Calculated properties

gas-phase DEA channel Co(SiH₃)(CO)₄ + e⁻ → Co(SiH₃)(CO)₃⁻ (rearranged) + CO / ωB97M-V//ωB97X-D3(BJ) (remark: not checked against measurements; the double hybrid and the other functionals disagree) / reaction threshold energy from thermochemistry at 0 K: -0.68 eV
gas-phase oxidative addition Ir(Me-amd)(CO) + H2 → IrH2(Me-amd)(CO), Me-amd: N,N'-dimethylacetamidinate / CCSD(T)//ωB97X-D3(BJ) (remark: the same calculation in ωB97M-V missed its lab check on transition metals' reaction enthalpies) / ΔH_r(T = 298 K): -188.5 kJ mol⁻¹
the reaction Al(Me-amd)I* → AlI* + Me-amd* on Al-terminated NiAl(100), Me-amd: N,N'-dimethylacetamidinate / RPBE//rev-vdW-DF2 / barrier height from the adsorbed reactant to the transition state: 0.43 eV
gaseous P(OEt)2, name: diethoxophosphorus / binary-encounter-Bethe (BEB) theory on G0W0 levels//ωB97X-D3(BJ) (remark: not checked against measurements) / ionization rate constant K_iz for Maxwellian electrons at T_e = 2 eV: 5.4e-16 m³/s / ionization rate constant K_iz for Maxwellian electrons at T_e = 3 eV: 3.7e-15 m³/s / ionization rate constant K_iz for Maxwellian electrons at T_e = 5 eV: 2.3e-14 m³/s / ionization rate constant K_iz for Maxwellian electrons at T_e = 10 eV: 1.2e-13 m³/s
surface reaction CH₃OH(ads) → CH₃O(ads) + H(ads) on Cp-covered Ru(0001) (1.3 Cp nm⁻²), in-plane cell area 1.59 nm² / harmonic transition-state theory on rev-vdW-DF2 (remark: this method missed its lab check on clean surfaces' barriers; any barrier to entering the layer is left out) / log₁₀ of the reaction probability per gas-surface collision at 300 °C, without blocking by the layer: -1.4
the reaction AlH3(N(CH3)3)* → AlH2(N(CH3)3)* + H* on Al/Ir-terminated IrAl(110) precovered with 2.9 PF3 per nm², 1.02 nm² cell / harmonic transition-state theory on optB88-vdW//rev-vdW-DF2 (remark: the same calculation in rev-vdW-DF2 missed its lab check on clean surfaces' barriers; may be too fast, as any rise to the separated fragments isn't counted) / log₁₀ of the reaction probability per gas-surface collision at 300 °C, without blocking by the layer: 0.0
vanadium nitride [P6̄m2], Au incorporated on the N sublattice, chemical potentials bounded by the elemental phases or spontaneous vacancy formation, competing compounds not considered / PBEsol on r2SCAN geometries (remark: not checked against measurements) / solution energy of Au under V-rich conditions, relative to bulk Au: 9.12 eV / solution energy of Au under N-rich conditions, relative to bulk Au: 11.88 eV
zinc blende Zn0.67Mg0.33O with Sn on 4.17% of the cation sites and compensating vacancies on 4.17% of the cation sites, stress-free, one quasi-random Zn28Mg16Sn2O48 cell / r2SCAN+rVV10 / average effective coordination number of O: 3.8 / average bond distance of O to its bonded neighbors: 1.964 Å